Calculated properties

Formula, Symmetry, Theory, Total energy per atom referenced to the wurtzite (B4) structure [meV/atom]
BeO, P42/mnm, PET-OMAD-S (machine-learned potential), 17.27
cubic CdSe, #216, bond-order (force field), -0.32